{"formula": "Ge_2Si≡Ge• centre near the interface of SiO₂ on relaxed Si₀.₂₅Ge₀.₇₅(001)", "case": "0.5 Å into the Si0.25Ge0.75 from interface 2, total charge 0, reaction: Ge• + HCl → Ge-Cl + H", "xc": "r2SCAN meta-GGA", "remark": "one path at one site in one model; the released atom ends up bonded, not free; not checked against measurements", "energy of the final state relative to the neutral dangling bond alone and HCl in the gas [eV]": -0.25}